{"compound": "aqueous reaction Si(OH)2F-NHSiH3 + H3PO4 + H3O⁺ (Si–N cleavage, silicon nitride cluster model)", "system": "associative reaction path, 1 M etchant as a preformed complex, 3 added explicit waters", "method": "ωB97M-V/C-PCM//B3LYP-D4", "remark": "this method missed its lab check; ωB97M-V's Si-N barriers are far below those from measured etch rates", "activation free energy at 25 °C (largest rise from the reactants or any earlier minimum) [kJ/mol]": 29.4, "log10(k_Eyring/s⁻¹) per bond at 25 °C with 1 mol/L pre-associated etchant": 7.6}
{"compound": "the second intermediate in the aqueous cleavage of the Si-O bond of Si(OH)3-OH by H3PO4", "system": "2 further explicit waters, etchant at 1 mol/L, associative path; at this point: adduct", "method": "B3LYP-D4/C-PCM", "Si–O(leaving group) distance [Å]": 2.062}
{"compound": "β-gallium sesquioxide", "system": "Ag on the Ga site, charge -1, spin 1/2, on the Ga site with 6 O at a mean 2.00 Å, about C1 symmetry, nucleus: Ag with 6 O at 2.08 to 2.41 Å, part of the defect and with the most spin", "method": "PBEsol on HSE06 geometries", "remark": "transition-metal guests' couplings missed their lab check; the orbital term is left out, and may be large", "isotropic ¹⁰⁷Ag hf constant [MHz]": 56.9, "anisotropic ¹⁰⁷Ag hyperfine constant b (A∥ = a + 2b) [MHz]": 31.3}
{"compound": "RuOF4(ads) → RuF4(ads) + O(ads) on Ru(0001) at a CO precoverage of 7.9 nm⁻²", "system": "in-plane cell area 1.02 nm²", "method": "rev-vdW-DF2", "breaking Ru-O bond distance at the TS [Å]": 2.68, "modulus of the imaginary harmonic frequency of the transition structure on a rigid slab [cm-1]": 44, "net QTAIM charge on the adsorbate in the transition state [e]": -1.74, "ZPE correction to the forward barrier [eV]": -0.01}
{"compound": "amorphous oxide of In and Zn in the atomic ratio 2:1", "system": "In atom (bonded to 5 O; to 6 O without the defect; 2.06 Å from the defect) at an O vacancy (charge 0; the missing O was bonded to 3 In; nearest metals In at 1.6 Å, In at 2.0 Å, In at 2.1 Å, Zn at 3.6 Å and Zn at 3.6 Å)", "method": "r2SCAN meta-GGA", "remark": "not checked against measurements; a learned potential made the glass; with the core hole its sign may differ", "initial-state In 1s binding energy relative to the average for indium in the defect-free film [eV]": 0.57, "change in the atom's initial-state In 1s binding energy on introducing the defect [eV]": 0.47}
{"compound": "H/Si(001)-(2×1) (fully covered apart from the reacting sites)", "system": "band of the wag of BH2 bonded to Ge and Si (mixed with the bend of SiH bonded to B and two Si; one mode per cell) at the reacting site after the step BH3(g) → BH2* + H* (at the two atoms of one dimer (bare Si and bare Ge)), in-plane cell area of 2.4 nm²", "method": "r2SCAN+rVV10", "remark": "other bonds also changed, which the equation doesn't show; the product may have lower forms", "harm. freq. [cm-1]": 764, "harmonic wavenumber after deuteration (H → D) [cm-1]": 636}
{"compound": "adsorbate-free TiN(100)", "system": "ordered monolayer of the carboxylic acid C12H25NO2 (R-COOH → RCOO* + ½ H2, R = 11-aminoundecyl)", "method": "optB88-vdW on rev-vdW-DF2 geometries", "remark": "not checked against measurements; a small difference, which magnifies errors", "energy change per molecule added on taking the packing density from 3.20 to 3.74 per nm² (negative if energy is released) [eV]": -4.4, "energy change per molecule added on taking the packing density from 3.74 to 4.48 per nm² (negative if energy is released) [eV]": -3.9}
{"compound": "TiO2 with an amorphous structure", "system": "reaction Ti-O + HCl → Ti-Cl + H-O of one molecule with one Ti-O bond, after reaction at a single typical 1.92 Å bond, target Ti originally 6-fold coordinated by O, leaving O 3-fold by Ti at 102° and 160° to the bond", "method": "r2SCAN+rVV10", "remark": "a learned potential made the glass; other bonds change too; the molecule splits at another bond first; the attacked bond doesn't fully break", "partial charge of the attacked titanium from Bader analysis [e]": 2.30, "atoms-in-molecules (AIM) net charge of the leaving oxygen [e]": -1.27, "atoms-in-molecules (AIM) net charge of the molecule's chlorine [e]": -0.65, "atoms-in-molecules (AIM) net charge of the transferred hydrogen [e]": 0.63}
{"compound": "H-covered 2×2 GaP(001) surface", "system": "neutral Ge atom on Ga's site, 1 H atom per dimer, A_cell = 1.18 nm²", "method": "r2SCAN+rVV10", "remark": "this method missed its lab check", "segregation energy from the tenth atomic layer to the second atomic layer (negative if favourable) [eV]": -0.46, "segregation energy from the tenth atomic layer to the fourth atomic layer (negative if favourable) [eV]": -0.12, "segregation energy from the tenth atomic layer to the sixth atomic layer (negative if favourable) [eV]": -0.04, "segregation energy from the tenth atomic layer to the eighth atomic layer (negative if favourable) [eV]": -0.04}
{"compound": "IrO2", "space_group": "P42/mnm", "system": "Co migration by the interstitial mechanism", "method": "PBEsol on r2SCAN geometries", "remark": "not checked against measurements", "diffusion barrier along [001] [eV]": 0.42, "migration barrier in all three dimensions [eV]": 2.47, "highest saddle-point energy along the Co diffusion path relative to bulk Co [eV]": 3.18}
{"compound": "interstitial O near the interfaces of the Si(001)/SiO2/HfO2 stack", "system": "0.8 Å into the Si from interface 1, the upper (001) face of Si against SiO2, bonded to 2 Si at charge 0, bonded to 2 Si at charge -2, Fermi level at the VBM of Si, against O2 molecules", "method": "HSE06 hybrid DFT", "remark": "one site in one model; the defect moves or rebonds away from this site; not converged with the cell's size; not checked against measurements", "defect formation energy in charge state 0 [eV]": -3.76}
{"compound": "adsorbate-free Mo(110)", "system": "band of the antisymmetric C-H stretch of CH3 bonded to N (2 modes per cell) at the reacting site after the step NMe2* → NMe* + CH3* (earlier: NMe2 is adsorbed alone), in-plane cell area of 1.1 nm²", "method": "r2SCAN+rVV10", "remark": "such values missed their lab check in r2SCAN+rVV10; the product may have lower forms", "intensity-weighted ⟨ν̃_harm⟩ [cm-1]": 3046, "anharmonic frequency (Morse estimate) [cm-1]": 2912, "harmonic wavenumber after deuteration (H → D) [cm-1]": 2258}